Simulation summary

(100) Nb4Ru5Ni surface (space group C2/m, No. 12), t_film = 13.4 Å; SG4 (remark: doubtful: it includes the strain energy of another functional's geometry); γ_surf 3.0 J/m²
(11-20) ordered InAs0.4Sb0.6 surface (space group R-3m, No. 166), t_film = 6.1 Å; HISS (remark: doubtful: it includes the strain energy of another functional's geometry); γ_surf 0.5 J/m²